Calculated properties

We ran r2SCAN+rVV10 on VMo3Se3Te5 in P3m1 and found that its calculated band gap is 0.00 eV.

When PtSn2Zr2Se10 in P3m1 is calculated with PBEsol0 (remark: doubtful: the step to a band edge, which was taken from another method's bands, may not hold here), the calculated band gap is 1.15 eV.

We ran PBEsol+DMFT on HgCo5 in Cmmm and found that its calculated band gap is 0.00 eV.

We ran rVV10 on C5H4F2OS2 in C2/c (+1.5% biaxial strain in the (100) plane) and found that its calculated band gap is 3.08 eV.

When Sn2Au4Ba2SeS5Te2 in P1 is calculated with HLE16, the calculated band gap is 1.23 eV.

When V5OsSi2 in P-4m2 is calculated with HISS+SOC, the calculated band gap is 0.00 eV.

When In2Au3PdCa2 in P3m1 (at p = 4 GPa) is calculated with hybrid DFT (HSE06), the calculated band gap is 0.00 eV.

When Al4B2N4AsP in Cm is calculated with DFT (r2SCAN), the calculated band gap is 0.94 eV.

When Ni12Zr2Si7 in P-3 (-3.6% biaxial strain parallel to (11-20)) is calculated with HSEsol, the calculated band gap is 0.00 eV.

We ran hybrid DFT (HSE06) on AlPd2Ni3 in C2/m and found that its calculated band gap is 0.00 eV.

When Mg4Au3 in I4/mmm is calculated with DFT-PBEsol, the calculated band gap is 0.00 eV.

When Ti4MgCaO10 in Amm2 is calculated with DFT (r2SCAN), the calculated band gap is 3.21 eV.

We ran DFT-PBEsol on MnGaLi2Se4 in P2/m (magnetic ordering: ferromagnetic) and found that its calculated band gap is 0.00 eV.

We ran HSE12 on Co5PtCu in I4mm and found that its calculated band gap is 0.00 eV.

We ran AM05 on GaIr2LaSi in I4mm and found that its calculated band gap is 0.00 eV.

We ran hybrid DFT (HSE06) on Mn6NiBi2 in P-62m (-1% biaxial strain in the (10-10) plane) and found that its calculated band gap is 0.00 eV.

When MoWAs2Br2 in P3m1 ((0001)-plane biaxial strain: +2%, cell clamped out of plane) is calculated with GW (G0W0@PBEsol), the calculated band gap is 0.83 eV.

When Zn3MgSe3Te in Amm2 is calculated with DFT-PBEsol, the calculated band gap is 1.13 eV.

When IrRuGa2 in Fm-3m is calculated with hybrid DFT (HSE06), the calculated band gap is 0.00 eV.

When GeSn6C in R3m (at p = 4 GPa) is calculated with DFT (r2SCAN), the calculated band gap is 0.00 eV.

When WO3 in P-421m is calculated with hybrid DFT (HSE06), the calculated band gap is 2.45 eV. Experiment gives WO3 (P21/c) a band gap of 2.8 eV (n-type).

When AuSr2AsO6 in C2/m (-0.75% biaxial strain parallel to (010)) is calculated with hybrid DFT (HSE06), the calculated band gap is 3.27 eV.

We ran hybrid DFT (HSE06) on PbCdSn4S6 in P2/m (at 6 GPa) and found that its calculated band gap is 0.00 eV.

When NiRbCsI5 in Imm2 is calculated with DFT (r2SCAN), the calculated band gap is 0.47 eV.